Simulation summary

| Formula | Space group | Functional | Volume per atom [Å³ per atom] |
|---|---|---|---|
| rhombohedral K6IrCrF12 | R-3m, #166 | PBE | 17.9 |